Q: What does DFT-r2SCAN give for Y₂TcO₅ (space group C2/m)?
A: The maximum on-site magnetic moment is 1.25 μ_B and the magnetisation μ0M is 0.00 T.

Task: estimate the r²SCAN+U result for Na₂NiIrO₄ (space group P2/m).
Answer: maximum on-site magnetic moment 1.64 μ_B, magnetisation μ0M 0.00 T and ferromagnetic stabilization energy relative to the lowest competing magnetic order -32 meV per magnetic atom

Q: What does DFT-r2SCAN give for Rb₂Ir₂F₁₃ (space group P-1)?
A: The maximum on-site magnetic moment is 1.04 μ_B, the magnetisation μ0M is 0.21 T and the absolute spin polarisation at the Fermi level is 100 %.

Q: What does r²SCAN+rVV10 give for FeOI (space group Pmmn)?
A: The maximum on-site magnetic moment is 3.65 μ_B, the magnetisation μ0M is 0.00 T and the ferromagnetic stabilization energy relative to the lowest competing magnetic order is -162 meV per magnetic atom.

Task: estimate the DFT-r2SCAN result for NiMnSbO6 (space group C2/m).
Answer: maximum on-site magnetic moment 2.60 μ_B, magnetisation μ0M 0.51 T, absolute spin polarisation at the Fermi level 100 % and ferromagnetic stabilization energy relative to the lowest competing magnetic order 13 meV per magnetic atom

Q: What does DFT-r2SCAN give for NbFe2P2 (space group Pnma)?
A: The maximum on-site magnetic moment is 0.93 μ_B, the magnetisation μ0M is 0.00 T, the absolute spin polarisation at the Fermi level is 0.0 % and the ferromagnetic stabilization energy relative to the lowest competing magnetic order is -8 meV per magnetic atom.

Task: estimate the DFT-PBEsol result for NaLiMnO₂ (space group Amm2).
Answer: maximum on-site magnetic moment 3.28 μ_B, magnetisation μ0M 0.00 T and ferromagnetic stabilization energy relative to the lowest competing magnetic order -339 meV per magnetic atom

Q: What does DFT-r2SCAN give for YMn₂Co₃ (space group P6/mmm)?
A: The maximum on-site magnetic moment is 3.35 μ_B, the magnetisation μ0M is 1.44 T, the absolute spin polarisation at the Fermi level is 52 % and the ferromagnetic stabilization energy relative to the lowest competing magnetic order is 96 meV per magnetic atom.

Q: What does DFT-r2SCAN give for MnFe₃Si₂ (space group P-3m1)?
A: The maximum on-site magnetic moment is 2.75 μ_B, the magnetisation μ0M is 0.56 T, the absolute spin polarisation at the Fermi level is 74 % and the ferromagnetic stabilization energy relative to the lowest competing magnetic order is 21 meV per magnetic atom.

Task: estimate the r²SCAN+U result for Cu₂NiO₄ (space group P-1).
Answer: maximum on-site magnetic moment 0.86 μ_B, magnetisation μ0M 0.00 T and absolute spin polarisation at the Fermi level 99 %

Task: estimate the DFT-r2SCAN result for YSc₂Ge (space group I-4).
Answer: maximum on-site magnetic moment 0.55 μ_B, magnetisation μ0M 0.33 T, absolute spin polarisation at the Fermi level 37 % and ferromagnetic stabilization energy relative to the lowest competing magnetic order 18 meV per magnetic atom

Task: estimate the DFT-r2SCAN result for Tm₄AuN₃ (space group Cmcm) (remark: 4f moments left out; the magnetic order is undecided).
Answer: maximum on-site magnetic moment 0.02 μ_B, magnetisation μ0M 0.03 T and absolute spin polarisation at the Fermi level 44 %

Q: What does r²SCAN+U give for Co₃(PO₄)₂(OH)₂ (space group P-1)?
A: The maximum on-site magnetic moment is 3.07 μ_B, the magnetisation μ0M is 0.07 T and the ferromagnetic stabilization energy relative to the lowest competing magnetic order is -26 meV per magnetic atom.

Task: estimate the DFT-r2SCAN result for Na2Ni3(PO4)2(OH)2 (space group C2/m).
Answer: maximum on-site magnetic moment 1.65 μ_B, magnetisation μ0M 0.00 T and ferromagnetic stabilization energy relative to the lowest competing magnetic order -4 meV per magnetic atom

Task: estimate the DFT-r2SCAN result for Li2MnAgP2 (space group P4/nmm).
Answer: maximum on-site magnetic moment 3.86 μ_B, magnetisation μ0M 0.00 T, absolute spin polarisation at the Fermi level 0.0 % and ferromagnetic stabilization energy relative to the lowest competing magnetic order -451 meV per magnetic atom

Task: estimate the r²SCAN+U result for Ba₃Mn₅O₈ (space group P1).
Answer: maximum on-site magnetic moment 4.01 μ_B, magnetisation μ0M 0.22 T and ferromagnetic stabilization energy relative to the lowest competing magnetic order -88.8 meV per magnetic atom